First-principles data

[HISS] RhTeS2 (space group C2/m, #12), (001)-plane biaxial strain: +0.8%: lowest optical phonon at the zone centre (negative if imaginary) = -38.50 cm⁻¹
[DFT (r2SCAN)] AlIn4As3Sb2 (space group R3m, #160), (0001)-plane biaxial strain: +1.5%: lowest optical phonon at the zone centre (negative if imaginary) = 29.33 cm⁻¹
[hybrid DFT (HSE06)] A15 SnV3, ε = -1.5% along [110], all other strain components zero: lowest optical phonon at the zone centre (negative if imaginary) = 92.90 cm⁻¹
[hybrid DFT (HSE06)] Cu3ScMg2 (space group P4/mmm, #123): lowest optical phonon at the zone centre (negative if imaginary) = 93.46 cm⁻¹